Simulation summary

tetragonal (P42/nmc) HfO2, clamped to the polar phase's (111) plane at 0% biaxial strain, in its own lowest orientation | GGA-PBEsol (remark: not checked against measurements) | mean optical dielectric constant: 5.18
tetragonal (P42/nmc) Hf0.5Zr0.5O2 with Er on 6.25% of the cation sites and compensating vacancies on 1.56% of the O sites, stress-free, one quasi-random Hf15Zr15Er2O63 cell | GGA-PBEsol (remark: not checked against measurements) | mean optical dielectric constant: 5.32
ZrO₂ (polar orthorhombic, No. 29) doped with In and Nb on 3.12% and 3.12% of the cation sites respectively, fully relaxed Zr₃₀InNbO₆₄ supercell, one special quasi-random structure | GGA-PBEsol (remark: not checked against measurements) | mean optical dielectric constant: 5.56
HfO₂ (polar orthorhombic, No. 29) doped with Ca and Mo on 6.25% and 6.25% of the cation sites respectively, fully relaxed Hf₂₈Ca₂Mo₂O₆₄ supercell, one special quasi-random structure | HSE (remark: not checked against measurements) | mean optical dielectric constant: 4.53
(Y, Nb)-codoped t-ZrO₂ (P42/nmc) with dopants on 6.25% and 6.25% of cation sites, respectively, fully relaxed Zr₂₈Y₂Nb₂O₆₄ supercell, one special quasi-random structure | GGA-PBEsol (remark: not checked against measurements) | mean optical dielectric constant: 5.59
polar o-ZrO₂ co-doped with cation-site Sc (3.12%) and anion-site F (1.56%), fully relaxed Zr₃₁ScO₆₃F supercell, one special quasi-random structure | r²SCAN (remark: not checked against measurements) | mean optical dielectric constant: 4.99
tetragonal (P42/nmc) Hf0.5Zr0.5O2 with Sn on 6.25% of the cation sites, clamped to the polar phase's (001) plane at 0% biaxial strain, in its own lowest orientation, one quasi-random Hf15Zr15Sn2O64 cell | r²SCAN+rVV10 (remark: not checked against measurements) | mean optical dielectric constant: 4.87
Hf₀.₅Zr₀.₅O₂ in the tetragonal P42/nmc structure with Gd replacing 6.25% of the cations and F replacing 3.12% of the anions, fully relaxed Hf₁₅Zr₁₅Gd₂O₆₂F₂ supercell, one special quasi-random structure | HSE (remark: not checked against measurements; the tetragonal cell is distorted, and is tetragonal only on average) | mean optical dielectric constant: 4.48
tetragonal (P42/nmc) ZrO2 with Al on 12.5% of the cation sites and Ta on 12.5% of the cation sites, stress-free, one quasi-random Zr24Al4Ta4O64 cell | r²SCAN+rVV10 (remark: not checked against measurements; the tetragonal cell is distorted, and is tetragonal only on average; the cell is held, and may deform if free) | mean optical dielectric constant: 4.91
ZrO₂ (polar orthorhombic, No. 29) doped with Sr and Mo on 6.25% and 6.25% of the cation sites respectively, fully relaxed Zr₂₈Sr₂Mo₂O₆₄ supercell, one special quasi-random structure | GGA-PBEsol (remark: not checked against measurements) | mean optical dielectric constant: 5.68
Pb-substituted polar orthorhombic Hf₀.₅Zr₀.₅O₂ with Pb on 6.25% of cation sites and 3.12% of the O sites vacant to compensate it, fully relaxed Hf₁₅Zr₁₅Pb₂O₆₂ supercell, one special quasi-random structure | r²SCAN+rVV10 (remark: not checked against measurements) | mean optical dielectric constant: 5.02
Al-substituted m-phase Hf₀.₅Zr₀.₅O₂ (P21/c) with an Al cation fraction of 12.5% and a compensating O-vacancy fraction of 3.12%, fully relaxed Hf₁₄Zr₁₄Al₄O₆₂ supercell, one special quasi-random structure | r²SCAN+rVV10 (remark: not checked against measurements) | mean optical dielectric constant: 4.54
monoclinic (P21/c) ZrO2 with Se on 1.56% of the anion sites, fully relaxed Zr₃₂O₆₃Se supercell | HSE (remark: not checked against measurements) | mean optical dielectric constant: 4.67
monoclinic (P21/c) Hf0.5Zr0.5O2 with Ti on 18.8% of the cation sites, stress-free, one quasi-random Hf13Zr13Ti6O64 cell | GGA-PBEsol (remark: not checked against measurements) | mean optical dielectric constant: 5.50
polar orthorhombic ZrO₂ whose cation sites are 6.25% La and 3.12% Ge, with 1.56% of the O sites vacant to compensate, fully relaxed Zr₂₉La₂GeO₆₃ supercell, one special quasi-random structure | HSE (remark: not checked against measurements; the polar phase is strongly distorted) | mean optical dielectric constant: 4.60
t-Hf₀.₅Zr₀.₅O₂:Dy (P42/nmc) with 6.25% Dy on the cation sublattice and 1.56% charge-compensating V_O on the O sublattice, fully relaxed Hf₁₅Zr₁₅Dy₂O₆₃ supercell, one special quasi-random structure | r²SCAN+rVV10 (remark: not checked against measurements) | mean optical dielectric constant: 4.89
(Ge, Ti)-codoped t-Hf₀.₅Zr₀.₅O₂ (P42/nmc) with dopants on 6.25% and 6.25% of cation sites, respectively, fully relaxed Hf₁₄Zr₁₄Ge₂Ti₂O₆₄ supercell, one special quasi-random structure | GGA-PBEsol (remark: not checked against measurements; the tetragonal cell is distorted, and is tetragonal only on average; the cell is held, and may deform if free) | mean optical dielectric constant: 5.39
P21/c Hf₀.₅Zr₀.₅O₂ with 3.12% of the cations replaced by Y and 3.12% by Ta, fully relaxed Hf₁₅Zr₁₅YTaO₆₄ supercell, one special quasi-random structure | r²SCAN+rVV10 (remark: not checked against measurements) | mean optical dielectric constant: 4.75
polar orthorhombic (Pca21) HfO2 with Al on 6.25% of the cation sites, Ti on 3.12% of the cation sites and compensating vacancies on 1.56% of the O sites, stress-free, one quasi-random Hf29Al2TiO63 cell | r²SCAN (remark: not checked against measurements) | mean optical dielectric constant: 4.65
P21/c monoclinic ZrO₂ with 12.5% Gd and 6.25% Ge cation-site substitution and 3.12% compensating O-site vacancies, fully relaxed Zr₂₆Gd₄Ge₂O₆₂ supercell, one special quasi-random structure | GGA-PBEsol (remark: not checked against measurements) | mean optical dielectric constant: 5.07
(Y, Ta)-codoped t-ZrO₂ (P42/nmc) with dopants on 6.25% and 6.25% of cation sites, respectively, ε_xx = ε_yy = -2% referred to the polar phase's (001) plane, this phase's own lowest-energy orientation, one SQS realization, Zr₂₈Y₂Ta₂O₆₄ | GGA-PBEsol (remark: not checked against measurements) | mean optical dielectric constant: 5.55
Lu-substituted m-phase ZrO₂ (P21/c) with a Lu cation fraction of 6.25% and a compensating O-vacancy fraction of 1.56%, fully relaxed Zr₃₀Lu₂O₆₃ supercell, one special quasi-random structure | r²SCAN (remark: not checked against measurements) | mean optical dielectric constant: 4.78
tetragonal (P42/nmc) Hf0.5Zr0.5O2 with Se on 3.12% of the anion sites, fully relaxed Hf₁₆Zr₁₆O₆₂Se₂ supercell, one special quasi-random structure | HSE (remark: not checked against measurements; the tetragonal cell is distorted, and is tetragonal only on average) | mean optical dielectric constant: 4.72
tetragonal (P42/nmc) HfO₂ with uncompensated O vacancies on 1.56% of the O sites, pseudomorphic to the polar phase's (001) plane biaxially strained by 0%, adopting its own minimum-energy orientation, Hf₃₂O₆₃ cell | r²SCAN+rVV10 (remark: not checked against measurements) | mean optical dielectric constant: 4.89
t-HfO₂:Sr (P42/nmc) with 6.25% Sr on the cation sublattice and 3.12% charge-compensating V_O on the O sublattice, ε_xx = ε_yy = +2% referred to the polar phase's (111) plane, this phase's own lowest-energy orientation, one SQS realization, Hf₃₀Sr₂O₆₂ | LDA (remark: not checked against measurements; the tetragonal cell is distorted, and is tetragonal only on average) | mean optical dielectric constant: 5.02
tetragonal (P42/nmc) ZrO2 with Ca on 6.25% of the cation sites and compensating vacancies on 3.12% of the O sites, stress-free, one quasi-random Zr30Ca2O62 cell | r²SCAN+rVV10 (remark: not checked against measurements; the cell is held, and may deform if free) | mean optical dielectric constant: 4.96
tetragonal (P42/nmc) ZrO₂ with uncompensated O vacancies on 1.56% of the O sites, pseudomorphic to the polar phase's (111) plane biaxially strained by +2%, adopting its own minimum-energy orientation, Zr₃₂O₆₃ cell | r²SCAN (remark: not checked against measurements; the tetragonal cell is distorted, and is tetragonal only on average) | mean optical dielectric constant: 5.18
polar orthorhombic (Pca21) Hf0.5Zr0.5O2 with Y on 12.5% of the cation sites, Ce on 6.25% of the cation sites and compensating vacancies on 3.12% of the O sites, stress-free, one quasi-random Hf13Zr13Y4Ce2O62 cell | r²SCAN (remark: not checked against measurements; the polar phase is strongly distorted; a more distorted form of the stress-free polar phase is lower) | mean optical dielectric constant: 4.85
t-HfO₂:La (P42/nmc) with 6.25% La on the cation sublattice and 1.56% charge-compensating V_O on the O sublattice, fully relaxed Hf₃₀La₂O₆₃ supercell, one special quasi-random structure | r²SCAN+rVV10 (remark: not checked against measurements; the tetragonal cell is distorted, and is tetragonal only on average) | mean optical dielectric constant: 4.72
Ho-substituted m-phase Hf₀.₅Zr₀.₅O₂ (P21/c) with a Ho cation fraction of 6.25% and a compensating O-vacancy fraction of 1.56%, fully relaxed Hf₁₅Zr₁₅Ho₂O₆₃ supercell, one special quasi-random structure | LDA (remark: not checked against measurements) | mean optical dielectric constant: 5.05
monoclinic (P21/c) Hf0.5Zr0.5O2 with Cr on 12.5% of the cation sites and compensating vacancies on 3.12% of the O sites, stress-free, one quasi-random Hf14Zr14Cr4O62 cell | GGA-PBEsol (remark: not checked against measurements) | mean optical dielectric constant: 5.37
monoclinic (P21/c) HfO2 with N on 3.12% of the anion sites and F on 3.12% of the anion sites, fully relaxed Hf₃₂O₆₀N₂F₂ supercell | HSE (remark: not checked against measurements) | mean optical dielectric constant: 4.29